Calculated properties

Formula & Functional & Sc-C distance in the transition state (breaking bond) [Å] & Magnitude of the transition state's imaginary frequency (rigid slab) [cm-1] & Net Bader charge on the adsorbate in the transition state [e] & Zero-point correction to the forward barrier [eV] \\
\hline
Sc(CH$_{3}$)I$_{2}$* fragmentation step giving ScI$_{2}$* + CH$_{3}$* on an Al$_{3}$Sc(111) slab with an Al/Sc mixed termination & rev-vdW-DF2 & 2.71 & 145 & -0.53 & -0.02 \\